Within DFT-r2SCAN, MoAl3 (C2/m) is found to have a plasma energy of 0.43 eV, a Fermi-surface rms average of v_F of 2.26 ×10⁵ m/s, an electrical resistivity times electron MFP of 691 ×10⁻¹⁶ Ω m², a minimum plasma energy ħω_p of 0.30 eV, a plasma frequency along the direction where it is highest of 0.51 eV and an electrical resistivity times electron mean free path (ρ·λ) for transport along the best axis of 561 ×10⁻¹⁶ Ω m².
Cr2Ti3Sb(PO4)6 (P1) was studied in r2SCAN+U, where its elastic tensor component C11 equals 123 GPa, its elastic tensor component C12 equals 55.5 GPa, its elastic tensor component C13 equals 62.3 GPa, its elastic tensor component C22 equals 142 GPa, its elastic tensor component C23 equals 66.4 GPa and its elastic tensor component C33 equals 164 GPa.
Ni5Pd (Cmmm) was studied in DFT-r2SCAN, where its density of states at the Fermi level equals 1.23 per eV per atom.
Within DFT-r2SCAN, RuIr4Ga5 (P4/mmm) is found to have an average volume of ruthenium atoms by Bader partitioning of 15.8 Å3, an average volume of iridium atoms by Bader partitioning of 18.0 Å3 and an average volume of gallium atoms by Bader partitioning of 9.9 Å3.
Within DFT-r2SCAN, the 189Os Mössbauer parameters of Sc4OsCu2Ga (R-3m) is found to have an Os IS (vs. 189Ir source) of -1.82 mm/s.
Cs2TbHoS4 (P-3m1) was studied in r2SCAN+rVV10 shifted to the HSE06 gap, where its refractive index extrapolated to infinite wavelength equals 2.18, its ε_inf equals 4.75, its n at 589 nm equals 2.28, its static electronic birefringence equals 0.052, its optical birefringence at 589 nm equals 0.064 and its ν_d equals 16.
Within DFT-r2SCAN, ScZr4Ti (C2/c) is found to have an unscreened intraband plasma energy of 2.29 eV, a minimum unscreened ħω_p over polarizations of 1.55 eV, a first (lowest) plasmon energy of 15.48 eV, a Q_LSP (−ε′/ε″) at 633 nm of 0.09, a percentage of solar radiation absorbed by an opaque slab of 38 % and a luminous transmittance T_lum for a 10 nm thin film of 18 %.
YScCr2B8 (Pmc21) was studied in DFT-r2SCAN, where its bulk modulus B_0 equals 210 GPa.
Within r2SCAN+rVV10, TlYSiS4 (P21/m) is found to have an E(VB) − E(VB−1) of 0.11 eV.
Within DFT-r2SCAN, SrAg2In (Pnma) is found to have a reflectance trough wavelength of 620 nm and a dip reflectivity R_dip of 62 %.
Ca2ScPd4Sn3 (P-4m2) was studied in DFT-r2SCAN, where its ΔE_f equals -0.77 eV atom⁻¹.
FeCo7 (Cmmm) was studied in DFT-r2SCAN, where its ε″ (interband, 0.5 eV) equals 56, its ε″ (interband, 0.75 eV) equals 37, its ε″ (interband, 1 eV) equals 26, its ε″ (interband, 1.25 eV) equals 22, its ε″ (interband, 1.5 eV) equals 21 and its ε″ (interband, 2 eV) equals 22.
La2Ni12P7 (P-6) was studied in DFT-r2SCAN, where its ΔE_f equals -0.76 eV atom⁻¹.
Within r2SCAN+rVV10, ZnC2O4·4H2O (P3121) is found to have a rigidity modulus of 5.4 GPa, a modulus of elasticity of 14.9 GPa, a Poisson's ratio of 0.38, a ρ of 2.11 g cm⁻³, an inverse volume compressibility of 19.8 GPa and a Ranganathan–Ostoja-Starzewski anisotropy index of 0.81.
Zr2TiNiPd3As4 (Pm) was studied in DFT-r2SCAN, where its average volume of zirconium atoms by Bader partitioning equals 13.8 Å3, its average volume of titanium atoms by Bader partitioning equals 10.5 Å3, its average volume of nickel atoms by Bader partitioning equals 13.3 Å3, its average volume of palladium atoms by Bader partitioning equals 18.2 Å3 and its average volume of arsenic atoms by Bader partitioning equals 20.6 Å3.
Within DFT-HSE06, Pb(N3)Br (Pnma) is found to have a calculated energy gap of 3.51 eV.